a Ga vacancy with added 3 H near the interface of Si3N4 on the polar faces of Al0.25Ga0.75N, 3.2 Å into the Al0.25Ga0.75N from interface 1, the metal face, (0001), of Al0.25Ga0.75N against Si3N4 by HSE06 (remark: one site in one model; not checked against measurements) -> binding energy (positive if bound) relative to 3 separate atoms of interstitial H 5.8 Å into the Al0.25Ga0.75N (Fermi level at mid-gap of Al0.25Ga0.75N) 7.33 eV, binding energy (positive if bound) relative to 3 separate atoms of interstitial H 5.8 Å into the Al0.25Ga0.75N (Fermi level at the CBM of Al0.25Ga0.75N) 5.13 eV